DFT results

r2SCAN+rVV10 run on vacuum-separated ZrO2 (101) slab containing 8 cation planes and constructed from the non-centrosymmetric orthorhombic structure (space group Pca2_1), polar c axis, coverage of 3 H2O per 37 Å² on each face (remark: not checked against measurements; it may have no barrier to the lower form; sensitive to the arrangement of H; only metastable; the k-mesh can miss a band edge) finished: electron affinity (from the bulk band edge, polarization's positive face) = 0.75 eV, electron affinity (from the bulk band edge, polarization's negative face) = 3.24 eV
one-shot HSE06 on r2SCAN+rVV10 orbitals and geometries run on unsupported (111) nanosheet comprising 8 cationic layers of m-HfO2 (P21/c), relaxed in-plane lattice parameters, as-cut surface areas, clean surfaces (remark: not checked against measurements; the k-mesh can miss a band edge) finished: electron affinity (from the bulk band edge, mean of both faces) = 2.36 eV